Compound & Functional & Remark & Allen-Feldman thermal conductivity at 300 K [W/(m K)] & Thermal diffusivity at 300 K [mm²/s] \\
\hline
amorphous Sb23Se39Te38 & r2SCAN+rVV10 & a learned potential made the glass; this method failed its lab check; its conductivities tend to be low & 0.150 & 0.123 \\
non-crystalline tantalum gallium bismuth oxide (Ta0.69Ga0.26Bi0.05O2.19) & r2SCAN+rVV10 & a learned potential made the glass; this method failed its lab check; its conductivities tend to be low & 0.655 & 0.293 \\
amorphous Al80Mg14Sr6 oxide & r2SCAN+rVV10 & a learned potential made the glass; this method failed its lab check; its conductivities tend to be low & 1.36 & 0.565 \\
amorphous Ge32As13Se55 & r2SCAN+rVV10 & a learned potential made the glass; this method failed its lab check; its conductivities tend to be low & 0.162 & 0.117 \\
non-crystalline Te-Ge-Sb-Se (37 at.% Ge, 14 at.% Sb and 10 at.% Se, balance Te) & r2SCAN+rVV10 & a learned potential made the glass; this method failed its lab check; its conductivities tend to be low & 0.177 & 0.134 \\
amorphous Si59Sr24La17 oxynitride with 34% N & r2SCAN+rVV10 & a learned potential made the glass; this method failed its lab check; its conductivities tend to be low & 0.638 & 0.330 \\
non-crystalline ZTO (Sn:Zn = 79:21) & r2SCAN+rVV10 & a learned potential made the glass; this method failed its lab check; its conductivities tend to be low & 0.794 & 0.321 \\
amorphous Ge35As30Se35 & r2SCAN+rVV10 & a learned potential made the glass; this method failed its lab check; its conductivities tend to be low & 0.186 & 0.127 \\
non-crystalline Si23.7Zr6.8La5.4O53.8N10.2 & r2SCAN+rVV10 & a learned potential made the glass; this method failed its lab check; its conductivities tend to be low & 0.744 & 0.375 \\
non-crystalline zinc gallium oxide (Zn0.65Ga0.35O1.175) & r2SCAN+rVV10 & a learned potential made the glass; this method failed its lab check; its conductivities tend to be low & 0.781 & 0.295 \\
non-crystalline IGTO (Sn:In:Ga = 59:27:14) & r2SCAN+rVV10 & a learned potential made the glass; this method failed its lab check; its conductivities tend to be low & 0.809 & 0.324 \\
non-crystalline magnesium zinc gallium hafnium oxide (Mg0.29Zn0.29Ga0.23Hf0.19O1.305) & r2SCAN+rVV10 & a learned potential made the glass; this method failed its lab check; its conductivities tend to be low & 0.807 & 0.309 \\
non-crystalline Se-Ge-Te (28 at.% Ge and 23 at.% Te, balance Se) & r2SCAN+rVV10 & a learned potential made the glass; this method failed its lab check; its conductivities tend to be low & 0.135 & 0.110 \\
non-crystalline Se-Ge-S-P (21 at.% Ge, 8 at.% S and 6 at.% P, balance Se) & r2SCAN+rVV10 & a learned potential made the glass; this method failed its lab check; its conductivities tend to be low & 0.134 & 0.104 \\
non-crystalline Ge-Te-S (37 at.% Te and 15 at.% S, balance Ge) & r2SCAN+rVV10 & a learned potential made the glass; this method failed its lab check; its conductivities tend to be low & 0.179 & 0.128 \\
non-crystalline Te-Sb-Se-Ge (30 at.% Sb, 19 at.% Se and 17 at.% Ge, balance Te) & r2SCAN+rVV10 & a learned potential made the glass; this method failed its lab check; its conductivities tend to be low & 0.165 & 0.131 \\